{"formula": "glassy aluminum yttrium silicon lanthanum oxide (Y/(Al+Y+Si+La) = 0.3, Si/(Al+Y+Si+La) = 0.25, La/(Al+Y+Si+La) = 0.08)", "xc": "r2SCAN+rVV10", "remark": "a learned potential made the glass", "density [g/cm³]": 3.968, "Young's modulus [GPa]": 101.926, "mean coordination of the cations": 5.179, "mean bond length [Å]": 2.048, "formation energy [eV/atom]": -3.405}
{"formula": "glassy Sb-Se-Sn (38 at.% Se and 7 at.% Sn, balance Sb)", "xc": "r2SCAN+rVV10", "remark": "a learned potential made the glass", "density [g/cm³]": 5.74}